Computed values

Crystal, Space group, Functional, Remark, Mixing enthalpy with respect to P4/mmm Sn4SSe2Te and P4/mmm Pb4SSe2Te [meV/atom]
Sn3Pb5S2Se4Te2, No. 139, r²SCAN+SOC, doubtful: it includes the strain energy of another functional's geometry, 7.372
Sn3PbSSe2Te, No. 139, DFT-LDA, doubtful: it includes the strain energy of another functional's geometry, 1.145